Formula, Space group, System, Theory, Remark, E_f [eV]
SnSi7, Amm2, "neutral missing Sn atom, 32-atom cell, Sn-rich", PET-OMat-S (machine-learned potential), -, 2.38
cubic WO3, -, "neutral missing O atom, 32-atom cell, W-rich", r²SCAN, doubtful: it includes the strain energy of another functional's geometry, 0.64